formula & space group & system & theory & remark & result \\
\hline
Li2 O3 Ti1 & Cmmm, orthorhombic & - & r²SCAN & without LO-TO splitting & highest zone-center phonon 668 cm-1 \\
Ca2Sb2O7 & C2/m & - & r²SCAN & - & electron effective mass 0.49 m_e \\
Al2 Fe3 Ti1 & P4/mmm, tetragonal & - & EAM (force field) & - & lowest optical phonon at the zone centre (negative if imaginary) 114.9 cm⁻¹ \\
Br3 Cl1 Cs4 & Pm-3m, cubic & - & r2SCAN+SOC & - & formation energy -2.14 eV/atom \\
Fe1 Nb1 Ta1 & Imma, orthorhombic & - & r²SCAN & - & volume 15.5 Å³/atom \\
Cd2 Li2 P1 Sb1 & R3m, rhombohedral & - & GGA-PBEsol & - & shear modulus (Hill average) 28.64 GPa; Young's modulus (Hill average) 72.06 GPa; elastic constant C11 86.74 GPa; elastic constant C12 32.78 GPa; elastic constant C13 27.37 GPa; elastic constant C33 98.78 GPa \\
Al4 As1 B2 Sb5 & P3m1, trigonal & - & GGA-PBEsol & - & bulk modulus 65 GPa \\
B3NP2 & Imm2 & - & HLE17 & - & electron effective mass 0.39 m_e \\
As1 Te1 Y1 & P4/nmm, tetragonal & - & r²SCAN & - & volume 25.3 Å³/atom \\
Sn3Ge & C2/m & - & LDA & - & formation energy 0.06 eV/atom \\
Ga1 In3 Sc4 Sr4 & I4mm, tetragonal & +2% uniaxial strain along [110], other dimensions held & GGA-PBEsol & - & mean distance to the nearest neighbour 3.029 Å; shortest distance from In to its first shell of neighbours 2.936 Å; longest distance from In to its first shell of neighbours 3.664 Å \\
Al1 As1 P1 Tl1 & Cm, monoclinic & - & GGA-PBEsol & - & calculated band gap 0.19 eV \\
Al3 As1 In2 P4 & R3m, rhombohedral & on the lattice of In2Ga3P4As & r2SCAN+D4 & - & calculated smallest direct gap 1.509 eV \\
Ba1 C1 O3 & R32, rhombohedral & on the lattice of SrCO3 & HSE06 & - & calculated band gap 6.50 eV \\
Ni1 Sn1 & P6$_3$/mmc, hexagonal & +1.5% uniaxial strain along [0001] & LDA (VWN) & - & density of states within about 0.2 eV of the Fermi level 0.540 states/eV per atom; mean Fermi velocity 6.807 10⁵ m/s \\
Br1 F2 K1 & P6$_3$/mmc, hexagonal & on the lattice of RbBrF2 & LDA & - & mean electronic relative permittivity 2.208; long-wavelength refractive index (mean over directions) 1.486; birefringence (extraordinary less ordinary index) 0.204 \\